Calculations on orthorhombic NbFeB3 in Cmcm with DFT (PBEsol) yield a largest atom-resolved magnetic moment of 0.71 μ_B, a μ0M of 0.00 T, an absolute spin polarisation at the Fermi level of 0.0 % and an energy gain of the FM state over the most stable alternative spin configuration of -5 meV per magnetic atom. Calculations on tetragonal ScTiGe in P4/nmm with DFT (r2SCAN) (remark: the magnetic order is undecided) yield a largest atom-resolved magnetic moment of 0.68 μ_B, a μ0M of 0.00 T, an absolute spin polarisation at the Fermi level of 0.0 % and an energy gain of the FM state over the most stable alternative spin configuration of -3 meV per magnetic atom. Calculations on monoclinic NpS3 in P21/m with DFT (r2SCAN) (remark: the magnetic order is undecided) yield a largest atom-resolved magnetic moment of 2.98 μ_B, a μ0M of 0.35 T and an energy gain of the FM state over the most stable alternative spin configuration of 0.0 meV per magnetic atom. With DFT (r2SCAN), we obtain for rhombohedral CsPd3PbSe2 in R-3m (remark: the magnetic order is undecided) a largest atom-resolved magnetic moment of 0.22 μ_B, a μ0M of 0.05 T, an absolute spin polarisation at the Fermi level of 11 % and an energy gain of the FM state over the most stable alternative spin configuration of 0.0 meV per magnetic atom. Calculations on Sr2CrMoO6 in Fm-3m with DFT (r2SCAN) yield a largest atom-resolved magnetic moment of 2.19 μ_B, a μ0M of 0.20 T, an absolute spin polarisation at the Fermi level of 100 % and an energy gain of the FM state over the most stable alternative spin configuration of 144 meV per magnetic atom. With DFT (r2SCAN), we obtain for cubic AgTcO3 in Pm-3m a largest atom-resolved magnetic moment of 0.74 μ_B, a μ0M of 0.00 T, an absolute spin polarisation at the Fermi level of 0.0 % and an energy gain of the FM state over the most stable alternative spin configuration of -49 meV per magnetic atom. With DFT (PBE), we obtain for orthorhombic ZrCrB4 in Cmmm a largest atom-resolved magnetic moment of 0.74 μ_B, a μ0M of 0.00 T, an absolute spin polarisation at the Fermi level of 0.0 % and an energy gain of the FM state over the most stable alternative spin configuration of -30 meV per magnetic atom. With DFT (r2SCAN), we obtain for rhombohedral CoMoN2 in R3m a largest atom-resolved magnetic moment of 2.00 μ_B, a μ0M of 0.00 T and an energy gain of the FM state over the most stable alternative spin configuration of -74 meV per magnetic atom.